Simulation summary

Calculations on NH2O⁻ attack on a GeH(SiH3)2-SiH3 cluster representing SiGe with Ge–Si bond rupture in aqueous medium (1 M etchant, +3 explicit H2O, direct reaction, no adduct formed) with ωB97M-V/SMD//B3LYP-D4 (remark: this method missed its lab check; no saddle was found, so a constrained structure stands in for it; in ωB97M-V/SMD it lies below a neighboring minimum, so is no barrier from that side) yield a Gibbs energy at 25 °C of transition state 1 (Ge–O formation with Ge–Si scission) with respect to the infinitely separated reactants of 111.3 kJ/mol.

With PBE0-D3(BJ)/SMD//B3LYP-D4, we obtain for the aqueous cleavage of the Si-H bond of SiH-H on an edge of a ten-atom cage cut from silicon and capped with H, as on a (100) face (a cluster model of silicon) by HF2⁻ (3 further explicit waters, etchant at 1 mol/L, associative path) (remark: this method missed its lab check) a G(TS1) − ΣG(isolated reactants) at 25 °C (Si–F bond formation and 2 H transfers) of 71.1 kJ/mol.

With ωB97M-V/SMD//B3LYP-D4, we obtain for Si-N bond breaking by F⁻(aq) in SiCN modeled as a SiF3-N(CH3)2 cluster (3 additional explicit H₂O, etchant at 1 mol L⁻¹, associative reaction path) (remark: this method missed its lab check; in ωB97M-V/SMD it lies below a neighboring minimum, so is no barrier from that side) a G_rel of the 1st TS (forming Si–F bond, 25 °C, zero at separated reactants) of 35.7 kJ/mol, a ΔG‡(TS2) with respect to the separated reactants for Si–O bond formation at 25 °C of 7.3 kJ/mol and a ΔG‡ of TS3 (step with 3 H transfers) with respect to the separated reactants at 25 °C of 10.5 kJ/mol.

With r2SCAN-D4/SMD//B3LYP-D4, we obtain for the wet-etch step in which HCl in water breaks the Ge-O bond of the GeO cluster model Ge(OH)-OGeOH (associative mechanism, 3 additional explicit waters, preformed etchant complex at 1 mol/L) (remark: this method missed its lab check; no saddle was found, so a constrained structure stands in for it) a G_rel of the 1st TS (forming Ge–O bond, 25 °C, zero at separated reactants) of 17.1 kJ/mol.

With ωB97M-V/SMD//B3LYP-D4, we obtain for Si-C bond cleavage of the SiF3-CH2F cluster by F⁻ in aqueous solution (pristine or plasma-exposed low-k film model) (3 additional explicit H₂O, etchant at 1 mol L⁻¹, associative reaction path) (remark: this method missed its lab check; no saddle was found, so a constrained structure stands in for it) a G_rel of the 1st TS (forming Si–F bond, 25 °C, zero at separated reactants) of 30.4 kJ/mol.

Calculations on the aqueous cleavage of the Si-O bond of Si(OSiH3)(OH)F-OSiH3 (a cluster model of SiO2) by F⁻ with NH4⁺ (3 further explicit waters, etchant at 1 mol/L, its parts already together, associative path) with r2SCAN-D4/SMD//B3LYP-D4 (remark: this method missed its lab check; in ωB97M-V/SMD it lies below a neighboring minimum, so is no barrier from that side) yield a G_rel of the 1st TS (forming Si–F bond, 25 °C, zero at separated reactants) of 14.5 kJ/mol and a G_rel of the 2nd TS (2 H transfers, T = 25 °C, zero at isolated reactants) of 45.8 kJ/mol.

With LC-ωPBE-D3(BJ)/SMD//B3LYP-D4, we obtain for the Si(OH)F2-GeH3 + HO2⁻ reaction in aqueous solution (Si–Ge bond oxidation, SiGe cluster model) (stepwise oxidative pathway, 1 M etchant, 3 added explicit waters) (remark: this method missed its lab check; no saddle was found, so a constrained structure stands in for it) a G_rel of the 1st TS (forming Si–O bond, 25 °C, zero at separated reactants) of 17.2 kJ/mol.

Calculations on the aqueous wet-etch step in which water breaks the Si-Br bond of the post-halogen-etch silicon model cluster Si(SiH3)3-Br (associative mechanism, in pure water, 6 extra water molecules treated explicitly) with ωB97M-V/SMD//B3LYP-D4 (remark: this method missed its lab check; no saddle was found, so a constrained structure stands in for it) yield a G_rel of the 1st TS (forming Si–O bond, 25 °C, zero at separated reactants) of 25.6 kJ/mol.

With ωB97M-V/SMD//B3LYP-D4, we obtain for the H3PO4-aided aqueous reaction of water with the SiBN model cluster SiF3-NHBH2 that breaks the Si–N bond (3 additional explicit H₂O, etchant at 1 mol L⁻¹, associative reaction path) (remark: this method missed its lab check; no saddle was found, so a constrained structure stands in for it) a G_rel of the 1st TS (forming Si–O bond, 25 °C, zero at separated reactants) of 50.3 kJ/mol.

Calculations on the wet-chemical step in which aqueous HF2⁻ breaks the Si-Br bond on post-halogen-etch silicon (modeled as the cluster Si(SiH3)3-Br) (no additional explicit waters, 1 M etchant, associative pathway) with DLPNO-CCSD(T)/CBS//B3LYP-D4 plus ωB97M-V/SMD solvation (remark: this method missed its lab check; no saddle was found, so a constrained structure stands in for it; with so few waters the separated reactants lie too high, so the etchant seems too reactive) yield a Gibbs free energy of the first transition state (Si-F bond formation and H transfer) relative to the separated reactants at 25 °C of 27.2 kJ/mol and a ΔG‡(TS2) with respect to the separated reactants for Si–Br bond scission at 25 °C of -28.5 kJ/mol.

With LC-ωPBE-D3(BJ)/SMD//B3LYP-D4, we obtain for Si–N bond cleavage by H3PO4 at SiF2-NH in the SiF2NH(SiH2NH) ring (silicon nitride cluster model) in aqueous solution (3 additional explicit H₂O, etchant at 1 mol L⁻¹, associative reaction path) (remark: this method missed its lab check; no saddle was found, so a constrained structure stands in for it) a G_rel of the 1st TS (forming Si–O bond, 25 °C, zero at separated reactants) of 32.2 kJ/mol.

Calculations on Ge–N bond cleavage in GeF3-NH2 (a cluster model of an oxidized germanium nitride surface) by H3PO4 in aqueous solution (3 additional explicit H₂O, etchant at 1 mol L⁻¹, associative reaction path) with r2SCAN-D4/SMD//B3LYP-D4 (remark: this method missed its lab check; in ωB97M-V/SMD it lies below a neighboring minimum, so is no barrier from that side) yield a Gibbs free energy of the first transition state (Ge-O bond formation and H transfer) relative to the separated reactants at 25 °C of 20.6 kJ/mol.

With r2SCAN-D4/SMD//B3LYP-D4, we obtain for the aqueous cleavage of the B-O bond of BF2-OSi(OH)3 (a cluster model of borosilicate glass) by HO2⁻ (keeping its O-O bond) (3 additional explicit H₂O, etchant at 1 mol L⁻¹, associative reaction path) (remark: this method missed its lab check; no saddle was found, so a constrained structure stands in for it) a G(TS1) − ΣG(isolated reactants) at 25 °C (B–O bond formation and 2 H transfers) of -18.2 kJ/mol and a Gibbs energy ΔG of the B–O bond-breaking transition state TS3 at 25 °C referenced to infinitely separated reactants of -10.1 kJ/mol.

With PBE0-D3(BJ)/SMD//B3LYP-D4, we obtain for the aqueous cleavage of the Si-Si bond of SiF3-Si(SiH3)(GeH3)2 (a cluster model of SiGe) by OH⁻ (3 further explicit waters, etchant at 1 mol/L, associative path) (remark: this method missed its lab check; no saddle was found, so a constrained structure stands in for it) a Gibbs free energy of the first transition state (Si-O bond formation and H transfer) relative to the separated reactants at 25 °C of 40.3 kJ/mol.

With ωB97M-V/C-PCM//B3LYP-D4, we obtain for the wet-etch step in which F⁻(aq) cleaves the Si-Si bond of SiF3-Si(SiH3)2GeH3 (cluster model of SiGe) (3 additional explicit H₂O, etchant at 1 mol L⁻¹, associative reaction path) (remark: this method missed its lab check; no saddle was found, so a constrained structure stands in for it) a G_rel of the 1st TS (forming Si–F bond, 25 °C, zero at separated reactants) of 33.9 kJ/mol.

Calculations on the rupture of the Si–Br bond of the post-halogen-etch silicon model cluster Si(SiH3)3–Br by HF(aq) (4 additional explicit H₂O, etchant at 1 mol L⁻¹, associative reaction path) with ωB97M-V/C-PCM//B3LYP-D4 (remark: this method missed its lab check; no saddle was found, so a constrained structure stands in for it; in ωB97M-V/SMD it lies below a neighboring minimum, so is no barrier from that side) yield a Gibbs free energy of the first transition state (Si-F bond formation and H transfer) relative to the separated reactants at 25 °C of 36.8 kJ/mol.

With r2SCAN-D4/SMD//B3LYP-D4, we obtain for aqueous H2O2 + HCl oxidation of the Si–H bond of SiF3-H (3 more explicit waters, c(etchant) = 1 mol/L, etchant preassembled, oxidation in multiple steps) (remark: this method missed its lab check; in ωB97M-V/SMD it lies below a neighboring minimum, so is no barrier from that side) a Gibbs free energy of the first transition state (Si-O bond formation and H transfer) relative to the separated reactants at 25 °C of 30.9 kJ/mol.

Calculations on the aqueous cleavage of the Ti-O bond of Ti(OH)3-OTi(OH)3 (a cluster model of TiO2) by H2SO4 (3 further explicit waters, etchant at 1 mol/L, its parts already together, a path on which the metal first binds the new group) with r2SCAN-D4/SMD//B3LYP-D4 (remark: this method missed its lab check; no saddle was found, so a constrained structure stands in for it; includes the metal's uptake of water; the metal may hold too few waters; forms with a further bridge, which can be much lower, were left out) yield a G_rel of the 1st TS (forming Ti–O bond, 25 °C, zero at separated reactants) of -19.0 kJ/mol.

Calculations on the oxidation of the Cd–Te bond in the CdTe cluster model Cd(OH)(H2O)2-TeH by H2O2 in aqueous solution (stepwise oxidative pathway, 1 M etchant, 3 added explicit waters) with ωB97M-V/C-PCM//B3LYP-D4 (remark: this method missed its lab check; a structure keeps a stray imaginary mode; probably too high, as this functional overestimates saddles with a long O-O bond; includes the metal's uptake of water; the metal may hold too few waters) yield a Gibbs energy of the first transition state relative to the separated reactants (Te-O forms, O-O breaks and H transfer, 25 °C) of 77.9 kJ/mol.

Calculations on aqueous HF cleavage of the Si-O bond of Si(CH3)2-O in the ring cluster Si(CH3)2O(SiH2O) (model of a low-k organosilicate dielectric) (3 additional explicit H₂O, etchant at 1 mol L⁻¹, associative reaction path) with r2SCAN-D4/SMD//B3LYP-D4 (remark: this method missed its lab check; a structure keeps a stray imaginary mode) yield a Gibbs free energy of the first transition state (Si-F bond formation and H transfer) relative to the separated reactants at 25 °C of 32.6 kJ/mol, a ΔG of the adduct intermediate with respect to the separate reactants at 25 °C of 21.2 kJ/mol and a ΔG‡(TS2) with respect to the separated reactants for Si–O bond scission at 25 °C of 28.2 kJ/mol.

With PBE0-D3(BJ)/SMD//B3LYP-D4, we obtain for the aqueous cleavage of the Si-Si bond of SiHF-Si on an edge of a ten-atom cage cut from silicon and capped with H, as on a (100) face (a cluster model of silicon) by NH2O⁻ (3 further explicit waters, etchant at 1 mol/L, associative path) (remark: this method missed its lab check; no saddle was found, so a constrained structure stands in for it) a G_rel of the 1st TS (forming Si–O bond, 25 °C, zero at separated reactants) of 27.4 kJ/mol.